clean MgO(100) surface, surface Mg atom (bonded to 5 O, and to N of the adsorbate; 0.1 Å above the adsorbate-free surface's top heavy atom; one of 2 alike) beside intact adsorbed SiMe2(NMe2)2, coverage 0.71 per nm²
functional: HSE06 ΔSCF on r²SCAN+rVV10 geometries
remark: its lab check passed, but had no case like this; its calibration, in a metal, may not carry over
Mg 2p3/2 core ionization energy (relative to the vacuum level of the surface with no adsorbate, calibrated using one experimental peak): 53.69 eV